reaction of F⁻ with SiF3-CF3 in water that breaks the Si-C bond (cluster model of an as-made or post-plasma low-k film), 3 additional explicit water molecules, 1 M etchant, associative mechanism by PBE0-D3(BJ)/SMD//B3LYP-D4 (remark: this method missed its lab check; the change with temperature is unreliable) -> per-bond log10 TST rate (rate in s⁻¹) for 1 M etchant at T = 80 °C -4.0
aqueous cleavage of the Ga-O bond of [Ga(OH)3-OSi(OH)3]⁻ (a cluster model of a silicate of Ga) by HF with H3O⁺, extra explicit H2O: 3, etchant: 1 mol/L, preassociated, pathway: metal binds incoming ligand first by LC-ωPBE-D3(BJ)/SMD//B3LYP-D4 (remark: this method missed its lab check; the change with temperature is unreliable; the metal has fewer neighbors than in many solids, so may react far more easily than its film; the metal may hold too few waters; ωB97M-V's barriers on metals are below measured ones; forms with a further bridge, which can be much lower, were left out) -> common logarithm of the transition-state theory (TST) rate per bond per second with 1 molar pre-associated etchant at 80 °C 8.9
Si-N bond breaking by H2O (H3PO4-assisted, aqueous, Si3N4 cluster model Si(NH2)3-NHSiH3), 3 additional explicit water molecules, 1 M etchant, associative mechanism by r²SCAN-D4/SMD//B3LYP-D4 (remark: this method missed its lab check; the change with temperature is unreliable; probably overstates the barrier, as another protonated group would leave first; a lower path may exist; ωB97M-V's Si-N barriers are far below those from measured etch rates) -> per-bond log10 TST rate (rate in s⁻¹) for 1 M etchant at T = 80 °C 7.7, per-bond log10 TST rate (rate in s⁻¹) for 1 M etchant at T = 160 °C 8.9
reaction SiH(OSiH3)2-SiH3 + OH⁻ (Si-Si cleavage, aqueous, Si native oxide cluster model), 3 additional explicit water molecules, 1 M etchant, associative mechanism by LC-ωPBE-D3(BJ)/SMD//B3LYP-D4 (remark: this method missed its lab check) -> per-bond log10 TST rate (rate in s⁻¹) for 1 M etchant at T = 25 °C 5.5
aqueous cleavage of the Si-O bond of Si(C(CH3)3)(CH3)2-OSiH3 (a cluster model of a silylated oxide or low-k film) by acid hydrolysis with H3O⁺, 3 additional explicit water molecules, 1 M etchant, direct pathway without adduct formation by ωB97M-V/C-PCM//B3LYP-D4 (remark: this method missed its lab check; the change with temperature is unreliable; probably too high, as the hydronium must stay beside the bond) -> per-bond log10 TST rate (rate in s⁻¹) for 1 M etchant at T = 80 °C -5.3, per-bond log10 TST rate (rate in s⁻¹) for 1 M etchant at T = 160 °C -3.6
wet-etch step cleaving the Si-H bond of SiH(GeH3)2-H (SiGe cluster model) with OH⁻ and N(CH3)4⁺ in water, 1 M pre-complexed etchant, +3 explicit H2O, associative route by ωB97M-V/C-PCM//B3LYP-D4 (remark: this method missed its lab check; the change with temperature is unreliable; rough, as its top isn't a saddle) -> common logarithm of the transition-state theory (TST) rate per bond per second with 1 molar pre-associated etchant at 80 °C 3.0
aqueous cleavage of the Si-O bond of Si(OH)3-OB(OH)3⁻ (a cluster model of borosilicate glass) by OH⁻ with N(CH3)4⁺, 1 M pre-complexed etchant, +3 explicit H2O, associative route by ωB97M-V/C-PCM//B3LYP-D4 (remark: this method missed its lab check; the change with temperature is unreliable) -> common logarithm of the transition-state theory (TST) rate per bond per second with 1 molar pre-associated etchant at 80 °C 4.0
rupture of the Zr–N linkage of ZrF3-NH2, a molecular model of the oxidised zirconium nitride surface, by the F⁻ anion in aqueous medium, pathway with the entering group first bound to the metal, at 1 M etchant with 3 more explicit waters by LC-ωPBE-D3(BJ)/SMD//B3LYP-D4 (remark: this method missed its lab check; the change with temperature is unreliable; the metal has fewer neighbors than in many solids, so may react far more easily than its film; the metal may hold too few waters; ωB97M-V's barriers on metals are below measured ones) -> per-bond log10 TST rate (rate in s⁻¹) for 1 M etchant at T = 80 °C 4.7
NH4⁺-assisted Si–Ge cleavage by aqueous HF2⁻ in the Si(GeH3)3-GeH3 model of SiGe, microsolvated by 3 additional H2O, c(preassociated etchant) = 1 mol/L, direct path without an adduct by LC-ωPBE-D3(BJ)/SMD//B3LYP-D4 (remark: this method missed its lab check; the change with temperature is unreliable; ωB97M-V's barriers for Ge and SiGe are far above those from measured etch rates) -> common logarithm of the transition-state theory (TST) rate per bond per second with 1 molar pre-associated etchant at 80 °C -8.0
aqueous cleavage of the Si-P bond of SiH2(OH)-PH2 (a cluster model of phosphorus-doped silicon) by F⁻ with NH4⁺, 1 M pre-complexed etchant, +3 explicit H2O, associative route by LC-ωPBE-D3(BJ)/SMD//B3LYP-D4 (remark: this method missed its lab check; the change with temperature is unreliable) -> common logarithm of the transition-state theory (TST) rate per bond per second with 1 molar pre-associated etchant at 80 °C 3.3
aqueous cleavage of the Al-O bond of [AlF2(H2O)3-OH2]⁺ by water, water ligand exchange in neat water with 3 additional explicit waters by PBE0-D3(BJ)/SMD//B3LYP-D4 (remark: this method missed its lab check; the change with temperature is unreliable; ωB97M-V's barriers on metals are below measured ones) -> decadic logarithm of the Eyring–Polanyi rate per bond in s⁻¹ at 80 °C in neat water 7.5
aqueous Si(SiH3)3–Cl + H2O reaction (Si–Cl cleavage, cluster model of Si following a halogen etch), with 1 more explicit water, in pure H2O, direct path bypassing any adduct by LC-ωPBE-D3(BJ)/SMD//B3LYP-D4 (remark: this method missed its lab check; the change with temperature is unreliable; rough, as its top isn't a saddle; a lower path may exist) -> decadic logarithm of the Eyring–Polanyi rate per bond in s⁻¹ at 80 °C in neat water -1.5, decadic logarithm of the Eyring–Polanyi rate per bond in s⁻¹ at 160 °C in neat water -0.1